The Fe_i defect in monoclinic B4C (boron carbide) (Cm) was studied in HSE06 hybrid DFT (remark: a lower state may be missing; this method missed its lab check), where its maximum stable charge state, q_max equals 2 e.
Within r2SCAN+rVV10 with HSE06 band edges, the La_Mo defect in 3R-molybdenum disulfide (R3m) (remark: a further charge may be stable; this method missed its lab check) is found to have a maximum stable charge state, q_max of 0.00 e.